First-principles data

| crystal | space group | method | net magnetization [μ_B/atom] |
|---|---|---|---|
| As4 Co1 La2 | Pm | r²SCAN | 0.00 |
| RuVO5 | P4/nmm | r²SCAN+rVV10 | 0.10 |
| In1 Zr1 | P4/mmm | r²SCAN | 0.00 |
| Ca1 H6 Y3 | R-3m | r²SCANh | 0.00 |